Computed values

TiN (100), bare, inhibitor layer of ethanethiol (bound by EtSH → C2H5S* + ½ H2), cell footprint 1.78 nm²; optB88-vdW//r2SCAN+rVV10 (remark: r2SCAN+rVV10 missed its lab check on layers' densities and losses; its electronic state is in doubt); reaction energy per added molecule (from 5 to 5.6 per nm²): -0.57 eV
cubic-derived (Fm-3m) HfO2 (110) film with 8 layers of metal ions and vacuum on both sides, clean surface; r2SCAN+rVV10 (remark: not checked against measurements; the film left that phase as it relaxed, and what it became depends on the search); mean bond length in cation layer 1 (counted from the surface, mean of both faces): 2.096 Å; mean bond length in cation layer 2 (counted from the surface, mean of both faces): 2.124 Å; mean bond length in cation layer 3 (counted from the surface, mean of both faces): 2.104 Å; mean bond length in cation layer 4 (counted from the surface, mean of both faces): 2.126 Å
reaction Ir(cod)Cp(g) + 35/4 CH3OH(g) → Ir(s) + 35/4 CO(g) + 13 CH4(g), cod: 1,5-cyclooctadiene; ωB97M(2) with measured sublimation enthalpies (remark: the same calculation in ωB97M-V missed its lab check); reaction enthalpy at 298 K: -3.47 eV
single Zn-for-Ru substitution 4.3 Å under the terminating Al plane of RuAl(100); rev-vdW-DF2 (remark: this method missed its lab check on pure metals); substitution energy (Zn taken from solid Zn, Ru returned to solid Ru): 0.39 eV